HZO (HfZrO4) (space group Pc), (Ga_Hf–Y_Hf) defect complex, polar orthorhombic phase, Hf and Zr in alternate (001) planes, charge -1, spin 1/2, about C1 symmetry, nucleus: Hf with 7 O at 2.05 to 2.24 Å, 3.64 Å from the atom with the most spin by r2SCAN on HSE06 geometries (remark: a lower, rearranged state exists) → net unpaired spin inside the atomic Voronoi polyhedron -0.003 electrons
reaction Ni(dmap)2* → Ni(CH3N(CH3)CH2C(CH3)O)(dmap)* + H* on Al-terminated Ni2Al3(10-11), dmap: 1-dimethylamino-2-propoxide by r2SCAN+rVV10//rev-vdW-DF2 (remark: the same calculation in rev-vdW-DF2 missed its lab check) → forward activation barrier from the adsorbed reactant 1.42 eV, transition-state energy relative to the gas-phase reactant -4.08 eV
amorphous indium-zinc oxide (1:2 In:Zn), O atom (bonded to 1 In and 3 Zn; 2.98 Å from the defect) at an O vacancy holding one H (charge +1; as H on metal; the missing O was bonded to 2 In and 2 Zn; nearest metals Zn at 2.0 Å, In at 2.1 Å, Zn at 2.1 Å, In at 2.5 Å and Zn at 2.9 Å) by LAK on r2SCAN geometries (remark: such values missed their lab check; a learned potential made the glass) → ¹⁷O QCC (C_Q) 3.39 MHz
beryllium oxide (BeO) (space group P63mc), wurtzite structure, in shear on (10-10) along [-12-10], other stresses relaxed by DFT (r2SCAN) → effective elastic constant of the slowest sound wave at shear strain γ = 24.5% 33.4 GPa
wurtzite GaN (space group P63mc), B on Ga's site next to interstitial N, charge +2, Cs symmetry, local vibrational mode: the 6th highest of 11, mostly of atoms other than the defect's N and B, in a phonon gap by DFT (r2SCAN) → fractional contribution to the mode kinetic energy from the greater contributor of 2 nitrogen atoms 1.40 Å from the defect's nitrogen 0.22, normalized kinetic energy distribution (KED) weight in the mode for a neighboring N atom 1.47 Å away from the defect's B 0.21, fractional contribution to the mode kinetic energy from the lesser contributor of 2 nitrogen atoms 1.40 Å from the defect's nitrogen 0.16, normalized kinetic energy distribution (KED) weight in the mode for a neighboring N atom 1.46 Å away from the defect's B 0.03
near-interfacial C DB (three back bonds to Si) with added O in a stack of SiO2 on {0001}-oriented 4H-SiC, 0.9 Å into the 4H-SiC from interface 2, the C face, (000-1), of 4H-SiC against SiO2 by HISS (remark: one site in one model; a lower structure may be missing; the same calculation in HSE06 missed its lab check) → trap energy E_T − E_V for the +1/0 transition, with E_V of 4H-SiC 0.66 eV
OH-terminated α-cristobalite SiO2(101) bearing 4.9 single Si–OH groups per square nanometer, C atom (in C2H8NOSi; bonded to 3 H and N; one of 2 alike) of the adsorbed product of the step O-SiH(NMe2)2* + H2O → O-SiH(NMe2)(OH)* + HNMe2 (earlier: SiH(NMe2)3 binds at O-H and loses NMe2 as HNMe2), coverage 0.61 per nm² by PBEsol ΔSCF on r2SCAN+rVV10 geometries (remark: not checked against measurements; the product may have lower forms) → chemical shift ΔE_b of the C 1s core level relative to C with 3 H and one N as bonded neighbours in an isolated HSi(NMe2)3 molecule 0.12 eV
the reaction CH3CH2OH* → CH3CH2O* + H* on Mo(110) precovered with 2.3 (EtCp) per nm², 1.75 nm² cell by harmonic transition-state theory on r2SCAN+rVV10//rev-vdW-DF2 (remark: the same calculation in rev-vdW-DF2 missed its lab check on clean surfaces' barriers) → log10 k_fwd (s⁻¹) at 200 °C 11.4, log10 k_fwd (s⁻¹) at 300 °C 11.4, log10 k_fwd (s⁻¹) at 400 °C 11.5, log10 of the site-normalized backward rate constant in s⁻¹ at unit coverages, 300 °C -4.8
gaseous Nb((CH3)3CNH)(N(CH3)2)3(NH2NH) by ωB97X-D3(BJ) → permanent dipole moment 2.11 D
hafnium silicate (HfSiO4) (space group I41/amd), (Si_Hf–Y_Hf) defect complex, charge -2, spin 1/2, about C1 symmetry by hybrid DFT (HSE06) → total hafnium spin population 0.01 electrons, total oxygen spin population 0.34 electrons, total silicon spin population 0.65 electrons, total yttrium spin population 0.00 electrons
amorphous In-Ga-Zn-O (In:Ga:Zn = 5:1:6), In atom (with a share of the trapped electrons; neighbours O at 2.08, 2.20, 2.24 and 2.25 Å; nearest metal Zn at 2.71 Å; 2.08 Å from the defect) at an O vacancy (charge 0; the missing O was bonded to 3 In and 1 Zn; nearest metals Zn at 1.6 Å, In at 2.1 Å, In at 2.3 Å, In at 2.8 Å and In at 2.9 Å) by r2SCAN ΔSCF (remark: not checked against measurements; a learned potential made the glass) → ΔBE(In 3d) relative to the In mean in the defect-free film -0.54 eV
hydrogenated a-SiC containing 42 atom % H (Si40C44H60 supercell), reaction Si-H + H2S → Si-SH + H2 of one molecule with one Si-H bond, at one 1.49 Å bond picked for a low transition state, with the attacked Si bonded to 1 H and 3 C, and the leaving H to 1 Si by rev-vdW-DF2 on r2SCAN+rVV10 geometries (remark: barely checked against measurements; the glass is a bond-switching model; probably about 0.2 eV too low, to judge by coupled cluster on molecules) → TS energy (relative to the isolated molecule and bare glass) 1.41 eV, barrier to reaction from the molecule's energetically most favourable state beside the bond 1.38 eV
a-InGaZnO4 at a low density of 5.24 g/cm³, O atom (bonded to 1 In, 1 Ga and 1 Zn; 3.93 Å from the defect) at interstitial H (charge +1; as a hydroxyl; nearest metals Ga at 2.4 Å, Ga at 2.6 Å, In at 2.8 Å, In at 3.1 Å and Zn at 3.3 Å) by HSE06 on r2SCAN geometries (remark: such values missed their lab check; a learned potential made the glass; includes a lasting rearrangement of the glass) → ¹⁷O QCC (C_Q) 6.08 MHz
gas-phase reaction CoCp2 + SiCl(OSiH3)3 → CoCpCl + Si(OSiH3)3(cyclo[CHCHCHCHCH]), second reactant: a molecular model of a chloride; surface modeled: silica by ωB97M-V//ωB97X-D3(BJ) → Eckart-barrier tunnelling coefficient for the highest transition state on the quartet path at 100 °C 1, Eckart-barrier tunnelling coefficient for the highest transition state on the quartet path at 200 °C 1, Eckart-barrier tunnelling coefficient for the highest transition state on the quartet path at 300 °C 1, Eckart-barrier tunnelling coefficient for the highest transition state on the quartet path at 400 °C 1
HfO2 (space group Pca21), Si on Hf's site next to Sr on Hf's site, charge -2, C1 symmetry, local vibrational mode: the 3rd highest of 3, mainly a stretch of O-Si by DFT (r2SCAN) (remark: may lie within the host's longitudinal optical band) → normalized kinetic energy distribution (KED) weight in the mode for a neighboring O atom 1.68 Å away from the defect's Si 0.53, fraction of the mode's kinetic energy localized on the defect's Si atom 0.23, normalized kinetic energy distribution (KED) weight in the mode for a neighboring O atom 1.66 Å away from the defect's Si 0.06, normalized kinetic energy distribution (KED) weight in the mode for a neighboring O atom 1.72 Å away from the defect's Si 0.02
added Ge atom in a-Zr2Al2O7, charge +2, mean over cells by DD-PBE0 on r2SCAN geometries (remark: not checked against measurements; a learned potential made the glass; a lower path may be missing) → E_m for migration 10 Å away from the lowest-energy site 2.94 eV